Calculated properties

| Formula | Space group | System | Method | Remark | Result |
|---|---|---|---|---|---|
| ordered Ta$_{0.5}$Nb$_{0.5}$AsO$_{5}$ | P4mm, tetragonal | - | SevenNet-0 (machine-learned potential) | - | arithmetic mean of the Voigt and Reuss shear moduli 51.03 GPa; Hill Young's modulus E$_{H}$ 131.7 GPa; maximum zone-centre phonon frequency ω$_{max}$ of the modelled cell 948.9 cm^-1 |
| ZrRuN$_{2}$ | R$\bar{3}$m, rhombohedral | - | MACE-MPA-0 (machine-learned potential) | - | E$_{f}$ -0.62 eV per atom |
| ordered Hf$_{0.5}$Zr$_{0.5}$GeO$_{4}$ | I$\bar{4}$, tetragonal | neutral point defect Cu$_{i}$, 24 atoms per supercell | DFT (PBE) | - | calculated widest band gap in the vicinity of the Fermi level 1.350 eV; calculated energy gap between occupied and unoccupied states 0.000 eV |
| LaLuO$_{3}$ | - | (11$\bar{2}$0) slab, roughly 8 angstroms thick, using the ordered phase's crystallographic axes, outermost lanthanum atoms replaced by aluminum | DFT (PBE) | - | average nearest-neighbor distance 1.958 angstrom; vertical distance between the top and bottom atoms 6.600 angstrom; first-neighbor distance from a substitutional site to the film's host atoms 1.766 angstrom |
| TiHfCN | R3m, rhombohedral | neutral point defect Va$_{N}$, supercell size: 28 atoms, reference: pure elements | DFT (PBE) | - | formation energy E$_{f}$ 2.65 eV |
| ordered In$_{0.5}$Al$_{0.5}$P$_{0.5}$As$_{0.5}$ | R3m, rhombohedral | (11$\bar{2}$0) face, thickness t = 6.2 Å | HSE06@PBE | - | E$_{vac}$ − E$_{VBM}$ 5.66 eV |
| CrTaSe4 | P-6m2 | V substituting for Ta, 1 in 4 | rev-vdW-DF2 | - | a 3.318 angstrom; c 12.73 angstrom; average bond length at the dopant site (6 nearest neighbors) 2.524 angstrom |
| rock-salt PbSe | Fm$\bar{3}$m, cubic | (110) face, thickness t = 4.4 Å | DFT (PBE) | doubtful: it includes the strain energy of another functional's geometry | specific surface energy 0.19 J m⁻² |